| compound | theory | remark | log10 of the site-normalized backward rate constant in s⁻¹ at unit coverages, 300 °C |
|---|---|---|---|
| AlH$_3$Cl* dissociation to AlH$_2$Cl* + H* at the (110) surface of molybdenum | harmonic transition-state theory on optB88-vdW//rev-vdW-DF2 | the same calculation in rev-vdW-DF2 missed its lab check on barriers; the program warned about an electronic state; the barrier may be too low, as DFT didn't follow the whole path | 4.4 |